K₃VSe₄ in No. 217 was studied in PBEsol (remark: without LO-TO splitting), where its highest zone-center phonon frequency equals 359 cm-1.

WIr in No. 141 was studied in HSE06, where its formation energy equals -0.14 eV/atom.

Ba2AuAlO4 in P4/mmm was studied in PBEsol, where its lowest optical phonon at the zone centre (negative if imaginary) equals 89.51 cm⁻¹, its onset of strong absorption (10 per μm) equals 2.885 eV, its reflectance at 589 nm equals 20.42 %, its refractive index at 589 nm equals 2.648, its extinction coefficient at 589 nm equals 0.028 and its refractive index at 193 nm equals 2.333.

Within r2SCAN, VAg in No. 129 (at 16 GPa) is found to have a lowest optical phonon at the zone centre (negative if imaginary) of 154.6 cm⁻¹.

Within r²SCAN+rVV10, magnesium metastannate in No. 11 is found to have a volume of 13.5 Å³/atom.

Within SCAN+rVV10, LaNiZnGe₂ in No. 119 (on the lattice of LaPdZnGe2) is found to have a density of states within about 0.2 eV of the Fermi level of 0.296 states/eV per atom.

Within HSE06, BaHOI in P63mc (at 1.5 GPa) is found to have a theoretical band gap of 5.09 eV.

Within N12-SX, Cu₂HgIn₂Se₃S₂ in No. 8 (remark: doubtful: it includes the strain energy of another functional's geometry) is found to have an energy of mixing from Cu2HgIn2S5 and Cu2HgIn2Se5 in the Cm structure of 1.574 meV/atom.